{"compound": "bare W(110) slab", "system": "surface W atom (bonded to 10 W, and to I of the adsorbate; level with the adsorbate-free surface's top heavy atom; one of 4 alike) beside intact adsorbed HfI4, coverage 0.88 per nm²", "method": "PBEsol ΔSCF on r2SCAN+rVV10 geometries", "remark": "its lab check passed, but had no case like this; partly dissociated, with a bond stretched by over 18%", "W 4f7/2 core-electron binding energy (CEBE) from E_F on a scale anchored to one measured line [eV]": 31.20, "W 4f7/2 relative binding energy (substrate line set to zero) [eV]": -0.19}